reaction Ru(CH2C(CH)CH2)(cymene)* → Ru(cymene)* + CH2C(CH)CH2* on Ru(0001), cymene: p-cymene
functional: harmonic transition-state theory on r²SCAN+rVV10//rev-vdW-DF2
remark: the same calculation in rev-vdW-DF2 missed its lab check on barriers
decadic logarithm of the forward rate coefficient in s⁻¹ at 200 °C: 9.0
decadic logarithm of the forward rate coefficient in s⁻¹ at 300 °C: 9.7
decadic logarithm of the forward rate coefficient in s⁻¹ at 400 °C: 10.2
log₁₀(k_−1/s⁻¹), reverse step, per site with θ = 1 for each reacting adsorbate, T = 300 °C: 9.4

decomposition of adsorbed SiI2N(CH3)2 to adsorbed SiIN(CH3)2 and adsorbed I on the silicon-terminated (10-11) face of hexagonal MoSi2
functional: harmonic transition-state theory on optB88-vdW//rev-vdW-DF2
remark: the same calculation in rev-vdW-DF2 missed its lab check on barriers
decadic logarithm of the forward rate coefficient in s⁻¹ at 200 °C: 12.4
decadic logarithm of the forward rate coefficient in s⁻¹ at 300 °C: 12.4
decadic logarithm of the forward rate coefficient in s⁻¹ at 400 °C: 12.4

HI_ads → H_ads + I_ads on Mo3Si(110), Si-terminated
functional: harmonic transition-state theory on rev-vdW-DF2
remark: this method missed its lab check on barriers
decadic logarithm of the forward rate coefficient in s⁻¹ at 200 °C: 12.2
decadic logarithm of the forward rate coefficient in s⁻¹ at 300 °C: 12.3
decadic logarithm of the forward rate coefficient in s⁻¹ at 400 °C: 12.4
log₁₀(k_−1/s⁻¹), reverse step, per site with θ = 1 for each reacting adsorbate, T = 300 °C: 4.5
log10 of the reactive sticking coefficient at 300 °C: 0.0

reaction Al(dmap)Cl* → AlCl* + dmap* on Al/Ni-terminated NiAl(110), dmap: 1-dimethylamino-2-propoxide
functional: harmonic transition-state theory on RPBE//rev-vdW-DF2
remark: DFT didn't follow the whole path
decadic logarithm of the forward rate coefficient in s⁻¹ at 200 °C: -1.6
decadic logarithm of the forward rate coefficient in s⁻¹ at 300 °C: 1.0
decadic logarithm of the forward rate coefficient in s⁻¹ at 400 °C: 2.8
log₁₀(k_−1/s⁻¹), reverse step, per site with θ = 1 for each reacting adsorbate, T = 300 °C: 10.3

the reaction AlH3* → AlH2* + H* on Al-terminated Al3Ti(110)
functional: harmonic transition-state theory on rev-vdW-DF2
remark: this method missed its lab check on barriers
decadic logarithm of the forward rate coefficient in s⁻¹ at 200 °C: 10.4
decadic logarithm of the forward rate coefficient in s⁻¹ at 300 °C: 10.9
decadic logarithm of the forward rate coefficient in s⁻¹ at 400 °C: 11.2
log₁₀(k_−1/s⁻¹), reverse step, per site with θ = 1 for each reacting adsorbate, T = 300 °C: 11.0
log10 of the reactive sticking coefficient at 300 °C: 0.0

Al(CH3)2Cl* → Al(CH3)2* + Cl* on W(110)
functional: harmonic transition-state theory on rev-vdW-DF2
remark: this method missed its lab check on barriers; it probably has a faster way to split
decadic logarithm of the forward rate coefficient in s⁻¹ at 200 °C: 12.5
decadic logarithm of the forward rate coefficient in s⁻¹ at 300 °C: 12.5
decadic logarithm of the forward rate coefficient in s⁻¹ at 400 °C: 12.5
log₁₀(k_−1/s⁻¹), reverse step, per site with θ = 1 for each reacting adsorbate, T = 300 °C: 9.4
log10 of the reactive sticking coefficient at 300 °C: 0.0

surface reaction SiCH2CHCH2_ads → CH2CHCH2_ads + Si_ads on NiSi(111) terminated by both Ni and Si atoms
functional: harmonic transition-state theory on RPBE//rev-vdW-DF2
remark: a pose that displaces a surface atom is lower
decadic logarithm of the forward rate coefficient in s⁻¹ at 200 °C: 13.0
decadic logarithm of the forward rate coefficient in s⁻¹ at 300 °C: 13.1
decadic logarithm of the forward rate coefficient in s⁻¹ at 400 °C: 13.1

CH2CHO* → CHCHO* + H* on Mo(321)
functional: harmonic transition-state theory on RPBE//rev-vdW-DF2
decadic logarithm of the forward rate coefficient in s⁻¹ at 200 °C: 8.6
decadic logarithm of the forward rate coefficient in s⁻¹ at 300 °C: 9.4
decadic logarithm of the forward rate coefficient in s⁻¹ at 400 °C: 10.0
log₁₀(k_−1/s⁻¹), reverse step, per site with θ = 1 for each reacting adsorbate, T = 300 °C: 4.1

surface reaction CH3NC(ads) → CH3(ads) + CN(ads) on Mo/N-terminated β-Mo2N(001)
functional: harmonic transition-state theory on RPBE//rev-vdW-DF2
decadic logarithm of the forward rate coefficient in s⁻¹ at 200 °C: -1.6
decadic logarithm of the forward rate coefficient in s⁻¹ at 300 °C: 1.0
decadic logarithm of the forward rate coefficient in s⁻¹ at 400 °C: 2.8
log₁₀(k_−1/s⁻¹), reverse step, per site with θ = 1 for each reacting adsorbate, T = 300 °C: -1.0

Langmuir–Hinshelwood step acac(a) + HCOOH(a) → Hacac(a) + HCOO(a) over Ni(111), Hacac: acetylacetone (enol), acac: acetylacetonate
functional: harmonic transition-state theory on RPBE//rev-vdW-DF2
log₁₀(k_1/s⁻¹), forward step, per site with θ = 1 for each adsorbed reactant, T = 200 °C: 9.8
log₁₀(k_1/s⁻¹), forward step, per site with θ = 1 for each adsorbed reactant, T = 300 °C: 10.2
log₁₀(k_1/s⁻¹), forward step, per site with θ = 1 for each adsorbed reactant, T = 400 °C: 10.5
log₁₀(k_−1/s⁻¹), reverse step, per site with θ = 1 for each reacting adsorbate, T = 300 °C: 8.7

fragmentation of adsorbed CHNH into CH and NH adspecies on Si-terminated NiSi2(111)
functional: harmonic transition-state theory on rev-vdW-DF2
remark: this method missed its lab check on barriers; the surface itself rearranges
decadic logarithm of the forward rate coefficient in s⁻¹ at 200 °C: -6.2
decadic logarithm of the forward rate coefficient in s⁻¹ at 300 °C: -2.8
decadic logarithm of the forward rate coefficient in s⁻¹ at 400 °C: -0.5
log₁₀(k_−1/s⁻¹), reverse step, per site with θ = 1 for each reacting adsorbate, T = 300 °C: 1.8

Cl atom transfer from adsorbed SiCl2 to the Si-terminated TaSi2(10-12) surface, leaving SiCl*
functional: harmonic transition-state theory on r²SCAN+rVV10//rev-vdW-DF2
remark: the same calculation in rev-vdW-DF2 missed its lab check on barriers; the saddle is mainly another motion than the bond's breaking
decadic logarithm of the forward rate coefficient in s⁻¹ at 200 °C: 9.2
decadic logarithm of the forward rate coefficient in s⁻¹ at 300 °C: 9.7
decadic logarithm of the forward rate coefficient in s⁻¹ at 400 °C: 10.0
log₁₀(k_−1/s⁻¹), reverse step, per site with θ = 1 for each reacting adsorbate, T = 300 °C: 3.0
log10 of the reactive sticking coefficient at 300 °C: 0.0

the reaction Al(CH3CH(CH3)O)Cl* → AlCl* + CH3CH(CH3)O* on Al-terminated γ-TiAl(110)
functional: harmonic transition-state theory on RPBE//rev-vdW-DF2
decadic logarithm of the forward rate coefficient in s⁻¹ at 200 °C: 4.4
decadic logarithm of the forward rate coefficient in s⁻¹ at 300 °C: 5.8
decadic logarithm of the forward rate coefficient in s⁻¹ at 400 °C: 6.8
log₁₀(k_−1/s⁻¹), reverse step, per site with θ = 1 for each reacting adsorbate, T = 300 °C: 8.5

elementary step CH3N(CH)CH2* → CH3N(CH)CH* + H* at the Al/Rh-terminated (110) surface of RhAl
functional: harmonic transition-state theory on r²SCAN+rVV10//rev-vdW-DF2
remark: the same calculation in rev-vdW-DF2 missed its lab check on barriers
decadic logarithm of the forward rate coefficient in s⁻¹ at 200 °C: 5.9
decadic logarithm of the forward rate coefficient in s⁻¹ at 300 °C: 7.1
decadic logarithm of the forward rate coefficient in s⁻¹ at 400 °C: 7.9
log₁₀(k_−1/s⁻¹), reverse step, per site with θ = 1 for each reacting adsorbate, T = 300 °C: 8.4

elementary step COH* → OH* + C* on Ti5Si3(0001) with mixed Si/Ti termination
functional: harmonic transition-state theory on rev-vdW-DF2
remark: this method missed its lab check on barriers; the program warned about an electronic state
decadic logarithm of the forward rate coefficient in s⁻¹ at 200 °C: 8.5
decadic logarithm of the forward rate coefficient in s⁻¹ at 300 °C: 9.3
decadic logarithm of the forward rate coefficient in s⁻¹ at 400 °C: 9.9
log₁₀(k_−1/s⁻¹), reverse step, per site with θ = 1 for each reacting adsorbate, T = 300 °C: -11.8

cyclo[C(CH2CH3)(O)CHCHCHCH]* → EtCp* + O* on Rh(111)
functional: harmonic transition-state theory on RPBE//rev-vdW-DF2
decadic logarithm of the forward rate coefficient in s⁻¹ at 200 °C: 7.2
decadic logarithm of the forward rate coefficient in s⁻¹ at 300 °C: 8.2
decadic logarithm of the forward rate coefficient in s⁻¹ at 400 °C: 8.9
log₁₀(k_−1/s⁻¹), reverse step, per site with θ = 1 for each reacting adsorbate, T = 300 °C: 1.0